- Mg4TiTa3N8 (R-3m): DFT-r2SCAN nearest neighbours (Ta–N) 2.14 Å, nearest neighbours (Ti–N) 2.14 Å, nearest neighbours (Mg–N) 2.19 Å
- YZrAg$_{4}$ (P4/mmm, no. 123): DFT-r2SCAN nearest neighbours (Ag–Ag) 2.93 Å, nearest neighbours (Zr–Ag) 2.93 Å, nearest neighbours (Y–Ag) 3.04 Å
- ZrMnSn (P6$_{3}$/mmc, no. 194): DFT-r2SCAN nearest neighbours (Mn–Sn) 2.71 Å, nearest neighbours (Zr–Zr) 3.07 Å
- Zr$_{3}$NiIr$_{2}$Zn$_{3}$ (P$\bar{6}$2m, no. 189): DFT-r2SCAN nearest neighbours (Ni–Zn) 2.45 Å, nearest neighbours (Ir–Zn) 2.71 Å, nearest neighbours (Zr–Ir) 2.75 Å
- MnFeZn2 (P4mm): DFT-r2SCAN nearest neighbours (Fe–Fe) 2.63 Å, nearest neighbours (Mn–Mn) 2.63 Å, nearest neighbours (Zn–Zn) 2.63 Å
- Ca5Ge2P6 (Pbam): DFT-r2SCAN nearest neighbours (Ge–P) 2.31 Å, nearest neighbours (Ca–P) 2.86 Å
- Cu$_{6}$MgOF$_{11}$ (P1, no. 1): r2SCAN+U nearest neighbours (Cu–F) 1.87 Å, nearest neighbours (Mg–F) 1.89 Å, nearest neighbours (Cu–O) 1.91 Å
- Sr$_{12}$RhBi$_{6}$ (R$\bar{3}$, no. 148): r2SCAN+rVV10 nearest neighbours (Sr–Rh) 2.94 Å, nearest neighbours (Sr–Bi) 3.30 Å
- Mn$_{2}$PtBr$_{8}$ (C2/m, no. 12): r2SCAN+U+rVV10 nearest neighbours (Mn–Br) 2.44 Å, nearest neighbours (Pt–Br) 2.49 Å
- LaAu$_{4}$Al$_{8}$Ge (I4/mmm, no. 139): DFT-r2SCAN nearest neighbours (Au–Al) 2.57 Å, nearest neighbours (Au–Ge) 2.57 Å, nearest neighbours (La–Ge) 3.29 Å
- Yb2NiIrO6 (C2/m): r2SCAN+U nearest neighbours (Ir–O) 1.98 Å, nearest neighbours (Ni–O) 2.00 Å, nearest neighbours (Yb–O) 2.22 Å
- Ag$_{2}$ScAsSe$_{4}$ (Imma, no. 74): DFT-r2SCAN nearest neighbours (As–Se) 2.72 Å, nearest neighbours (Sc–Se) 2.72 Å, nearest neighbours (Ag–Se) 2.84 Å
- KBe$_{2}$NpBr$_{8}$ (R$\bar{3}$, no. 148): r2SCAN+rVV10 nearest neighbours (Be–Br) 2.09 Å, nearest neighbours (Np–Br) 2.90 Å, nearest neighbours (K–Br) 3.70 Å
- RbNaTeO$_{4}$ (P6$_{3}$, no. 173): DFT-r2SCAN nearest neighbours (Te–O) 1.81 Å, nearest neighbours (Na–O) 2.17 Å, nearest neighbours (Rb–O) 2.98 Å
- Mn$_{5}$Si (Cmmm, no. 65): DFT-r2SCAN nearest neighbours (Mn–Si) 2.59 Å, nearest neighbours (Mn–Mn) 2.60 Å
- Ce1 Ga3 Pd2 (#191): DFT-r2SCAN nearest neighbours (Pd–Ga) 2.65 Å, nearest neighbours (Ce–Pd) 3.11 Å
- BaSrCuGeSi2 (Fmmm): DFT-r2SCAN nearest neighbours (Cu–Si) 2.35 Å, nearest neighbours (Cu–Ge) 2.40 Å, nearest neighbours (Ba–Ge) 3.41 Å, nearest neighbours (Sr–Ge) 3.41 Å
- Mg2Au4ZnIn (R-3m): DFT-r2SCAN nearest neighbours (Au–Zn) 2.70 Å, nearest neighbours (Mg–Au) 2.75 Å, nearest neighbours (Au–In) 2.89 Å
- KNa$_{2}$SbF$_{6}$ (R3, no. 146): DFT-r2SCAN nearest neighbours (Sb–F) 2.06 Å, nearest neighbours (Na–F) 2.20 Å, nearest neighbours (K–F) 2.59 Å
- K2 Np1 O5 Rb1 (#71): DFT-r2SCAN nearest neighbours (Np–O) 1.95 Å, nearest neighbours (K–O) 2.67 Å, nearest neighbours (Rb–O) 3.14 Å
- SrCdBiF (P4/nmm, no. 129): r2SCAN+rVV10 nearest neighbours (Sr–F) 2.55 Å, nearest neighbours (Cd–Bi) 2.98 Å
- Ba$_{2}$Sr$_{2}$Sb$_{2}$S (I4/mmm, no. 139): r2SCAN+rVV10 nearest neighbours (Sr–S) 2.74 Å, nearest neighbours (Ba–S) 3.18 Å, nearest neighbours (Ba–Sb) 3.50 Å
- ScMnIn$_{5}$ (P4/mmm, no. 123): DFT-r2SCAN nearest neighbours (Mn–In) 2.78 Å, nearest neighbours (In–In) 3.07 Å, nearest neighbours (Sc–In) 3.16 Å
- CuPt$_{4}$Se$_{8}$ (F$\bar{4}$3m, no. 216): DFT-r2SCAN nearest neighbours (Cu–Se) 2.43 Å, nearest neighbours (Pt–Se) 2.50 Å
- RbScSnI$_{6}$ (P312, no. 149): r2SCAN+rVV10 nearest neighbours (Sc–I) 2.90 Å, nearest neighbours (Sn–I) 3.15 Å, nearest neighbours (Rb–I) 3.57 Å
- Mg$_{2}$RhPt$_{5}$ (Pbam, no. 55): DFT-r2SCAN nearest neighbours (Mg–Pt) 2.75 Å, nearest neighbours (Rh–Pt) 2.75 Å, nearest neighbours (Pt–Pt) 2.76 Å
- NpTa2N5 (Cmcm): DFT-r2SCAN nearest neighbours (Ta–N) 1.95 Å, nearest neighbours (Np–N) 2.13 Å
- Cs$_{2}$BaCd$_{2}$S$_{4}$ (C2/m, no. 12): r2SCAN+rVV10 nearest neighbours (Cd–S) 2.47 Å, nearest neighbours (Ba–S) 3.11 Å, nearest neighbours (Cs–S) 3.57 Å
- Y$_{11}$Cu$_{4}$Al$_{9}$ (Cmmm, no. 65): DFT-r2SCAN nearest neighbours (Y–Cu) 2.80 Å, nearest neighbours (Al–Al) 2.84 Å, nearest neighbours (Cu–Al) 2.85 Å, nearest neighbours (Y–Al) 3.10 Å
- B1 Nd1 Ni4 (#191): DFT-r2SCAN nearest neighbours (Ni–B) 2.04 Å, nearest neighbours (Ni–Ni) 2.49 Å, nearest neighbours (Nd–Ni) 2.89 Å
- CuNi$_{5}$Te$_{8}$ (F$\bar{4}$3m, no. 216): DFT-r2SCAN nearest neighbours (Ni–Te) 2.48 Å, nearest neighbours (Cu–Te) 2.52 Å
- C$_{12}$H$_{16}$MgO$_{8}$ (P2$_{1}$/c, no. 14): r2SCAN+rVV10 nearest neighbours (H–O) 0.99 Å, nearest neighbours (H–C) 1.08 Å, nearest neighbours (C–O) 1.25 Å, nearest neighbours (Mg–O) 2.01 Å